AuLaGe, (11-20) film, ca. 9 Å thick, in the ordered crystal's own setting, outermost Au sites occupied by Ag by HSE06 → density of electronic states g(E) within roughly 0.2 eV on either side of the Fermi level 0.465 states/eV per atom
Hf8C4N3 (C2/m) by HSE12 → density of electronic states g(E) within roughly 0.4 eV on either side of the Fermi level 0.185 states/eV per atom
MoZnO4 (P2/c), substitutional hydrogen on the oxygen site (H(O)) (2-fold site), 1 out of 16 by r²SCAN (remark: doubtful: two programs disagree under PBEsol) → maximum spin magnetic moment on a single atom 0.479 μB
Ni2RhRu (I-4m2), (100) slab, slab thickness = 7.2 Å by HSE12s (remark: doubtful: it includes the strain energy of another functional's geometry) → specific surface energy 2.7 J m-2
Al2MnMo3C2 (P3m1) by HSE06 (remark: doubtful: it includes the strain energy of another functional's geometry) → heat of formation -0.1 eV per atom
PdCs2H2 (Pnnm), (001) slab, slab thickness = 10.8 Å by r²SCAN → specific surface energy 0.2 J m-2
Pt2Mo (Immm), (110) slab, slab thickness = 13.5 Å by PBEsol → density of electronic states g(E) within roughly 0.2 eV on either side of the Fermi level 0.721 states/eV per atom
chalcopyrite CdSnAs2 (I-42d), Ni substituting for Sn, 1 in 8 by r²SCAN → substitution energy E_sub 1.6 eV
In2ZnGeN4 (I-42m) by r²SCAN → unit-cell parameter a 4.775 angstrom, lattice parameter c 9.391 angstrom
Cu2Ag3 (R-3m), (10-11) slab, slab thickness = 12.0 Å by LDA → electron work function 4.5 eV
CrP4 (C2/c), (001) slab, slab thickness = 5.3 Å by r²SCAN → density of electronic states g(E) within roughly 0.2 eV on either side of the Fermi level 0.558 states/eV per atom
NbCa2N3 (Cmc2_1), neutral hydrogen interstitial (H(i)), 36 atoms per supercell, pure elements as reference by MACE-MPA-0 (machine-learned potential) → E_form -0.1 eV
Mg2GeO4 (Fddd), (001) slab, slab thickness = 8.1 Å by PBEsol → ionization potential 6.7 eV
Hf3SiO8 (P-43m), substitutional bismuth on the silicon site (Bi(Si)), 1 out of 4 by HISS → calculated max. energy gap near EF 2.521 eV, calculated energy of the lowest unoccupied state relative to the highest occupied state 1.676 eV, total magnetization of the cell 1 μB, maximum spin magnetic moment on a single atom 0.195 μB
Zn2Cd4S3Te3 (P3m1), substitutional mercury on the cadmium site (Hg(Cd)) (site 2 of 4), 1 out of 12 by HSE06 (remark: doubtful: it includes the strain energy of another functional's geometry) → substitution energy E_sub 0.9 eV
Mg2CdZn2Se5 (I-4m2), neutral Se vacancy (next to 2 Cd and 2 Zn), 30-atom cell, from the pure elements by LDA (remark: doubtful: it includes the strain energy of another functional's geometry) → E_form 3.1 eV